Computed values

Crystal  Space group  Case  Theory  Remark  Average electron effective mass [m0]
rhombohedral ordered Cs₀.₅K₀.₅InF₃  R3, rhombohedral  +0.8% (10-10) biaxial strain  DFT-PBEsol  doubtful  0.67